First-principles data

Ge (Fd-3m), ordered alloy with As on 1 of 16 Ge sites, neutral Ge15As cell of symmetry F-43m, in shear on (111) along [11-2], other stresses relaxed by PBEsol → true shear stress (at 21% shear strain) 3.62 GPa, true shear stress (at 24.5% shear strain) 3.88 GPa, true shear stress (at 28% shear strain) 3.96 GPa, true shear stress (at 29.8% shear strain) 3.86 GPa, true shear stress (at 31.5% shear strain) 3.78 GPa
SnO2 (P42/mnm), rutile-type structure, in shear on (001) along [010], other stresses relaxed by r²SCAN → true shear stress (at 1.4% shear strain) 1.38 GPa, true shear stress (at 3.5% shear strain) 3.47 GPa, true shear stress (at 7% shear strain) 6.87 GPa, true shear stress (at 10.5% shear strain) 10.1 GPa, true shear stress (at 14% shear strain) 13.1 GPa, true shear stress (at 17.5% shear strain) 15.8 GPa
CoFe intermetallic (#221), under (110)[1-11] shear, all other stress components relaxed by RPBE → true shear stress (at 21% shear strain) 8.24 GPa
cadmium selenide (CdSe) (#216), under (111)[1-10] shear, all other stress components relaxed by PBEsol → true shear stress (at 21% shear strain) 1.82 GPa, true shear stress (at 24.5% shear strain) 1.97 GPa, true shear stress (at 28% shear strain) 2.08 GPa, true shear stress (at 31.5% shear strain) 2.15 GPa, true shear stress (at 35% shear strain) 2.13 GPa, true shear stress (at 38.5% shear strain) 1.97 GPa
zinc sulfide (ZnS) (#216), under (111)[11-2] shear, all other stress components relaxed by r²SCAN → true shear stress (at 1.4% shear strain) 0.36 GPa, true shear stress (at 3.5% shear strain) 0.88 GPa, true shear stress (at 7% shear strain) 1.66 GPa, true shear stress (at 10.5% shear strain) 2.32 GPa, true shear stress (at 14% shear strain) 2.90 GPa, true shear stress (at 17.5% shear strain) 3.37 GPa
Co (#194), under (11-20)[0001] shear, all other stress components relaxed by r²SCAN (remark: past the first instability in PBEsol) → true shear stress (at 11.4% shear strain) 6.80 GPa, true shear stress (at 12.2% shear strain) 6.51 GPa, true shear stress (at 14% shear strain) 5.63 GPa
TiAl intermetallic (#123), L1₀, (111)[1-10] shear, other stresses relaxed by PBEsol → true shear stress (at 1.4% shear strain) 0.70 GPa, true shear stress (at 3.5% shear strain) 1.66 GPa, true shear stress (at 7% shear strain) 3.30 GPa, true shear stress (at 10.5% shear strain) 4.91 GPa, true shear stress (at 14% shear strain) 6.31 GPa, true shear stress (at 17.5% shear strain) 7.26 GPa
VSi2 (P6222), C40 structure, in shear on (11-21) along [-12-1-3], other stresses relaxed by RPBE → true shear stress (at 1.4% shear strain) 1.97 GPa, true shear stress (at 3.5% shear strain) 4.88 GPa, true shear stress (at 7% shear strain) 9.48 GPa, true shear stress (at 10.5% shear strain) 13.6 GPa, true shear stress (at 14% shear strain) 16.9 GPa, true shear stress (at 17.5% shear strain) 19.2 GPa
titanium nitride (TiN) (#225), under (111)[11-2] shear, all other stress components relaxed by RPBE (remark: past the first instability in r2SCAN) → true shear stress (at 38.5% shear strain) 42.6 GPa, true shear stress (at 42% shear strain) 43.2 GPa, true shear stress (at 45.5% shear strain) 43.0 GPa, true shear stress (at 49% shear strain) 42.4 GPa, true shear stress (at 52.5% shear strain) 41.4 GPa
Si2N2O (#36), sinoite structure (c < b < a), shear system (001)[110], all other stresses zero by RPBE → true shear stress (at 1.4% shear strain) 1.00 GPa, true shear stress (at 3.5% shear strain) 2.48 GPa, true shear stress (at 7% shear strain) 4.95 GPa, true shear stress (at 10.5% shear strain) 7.38 GPa, true shear stress (at 14% shear strain) 9.74 GPa, true shear stress (at 17.5% shear strain) 12.0 GPa
nickel silicide (Ni3Si) (#221), L1₂, sheared along [11-2] on (111), normal and other shear stresses relaxed by RPBE → true shear stress (at 1.4% shear strain) 1.17 GPa, true shear stress (at 3.5% shear strain) 2.77 GPa
titanium silicide (Ti5Si3) (#193), Mn5Si3-type, (01-10)[2-1-10] shear, other stress components relaxed by r²SCAN (remark: run without spin, though a magnetic state lies lower at the highest stress) → true shear stress (at 1.4% shear strain) 1.28 GPa, true shear stress (at 3.5% shear strain) 3.22 GPa, true shear stress (at 7% shear strain) 6.51 GPa, true shear stress (at 10.5% shear strain) 9.80 GPa, true shear stress (at 14% shear strain) 13.0 GPa, true shear stress (at 17.5% shear strain) 16.0 GPa
iridium oxide (IrO2) (#136), rutile-type, [001] shear of (010) planes, otherwise stress-free by RPBE → true shear stress (at 1.4% shear strain) 1.52 GPa, true shear stress (at 3.5% shear strain) 3.81 GPa, true shear stress (at 7% shear strain) 7.61 GPa, true shear stress (at 10.5% shear strain) 11.4 GPa, true shear stress (at 14% shear strain) 15.1 GPa, true shear stress (at 17.5% shear strain) 18.7 GPa
Rh (#225), under (110)[1-10] shear, all other stress components relaxed by RPBE → true shear stress (at 1.4% shear strain) 1.56 GPa, true shear stress (at 3.5% shear strain) 3.87 GPa, true shear stress (at 7% shear strain) 7.51 GPa, true shear stress (at 10.5% shear strain) 10.8 GPa, true shear stress (at 14% shear strain) 13.6 GPa
rhodium silicide (Rh2Si) (#62), Co2Si-type phase, lattice parameters b < a < c, shear deformation in the (010)[001] system with relaxation of the other stresses by r²SCAN → true shear stress (at 17.5% shear strain) 9.20 GPa, true shear stress (at 21% shear strain) 9.50 GPa, true shear stress (at 24.5% shear strain) 9.76 GPa, true shear stress (at 28% shear strain) 9.84 GPa, true shear stress (at 31.5% shear strain) 9.63 GPa
aluminum arsenide (AlAs) (#216), under (110)[1-10] shear, all other stress components relaxed by PBEsol → true shear stress (at 42% shear strain) 5.41 GPa, true shear stress (at 45.5% shear strain) 5.34 GPa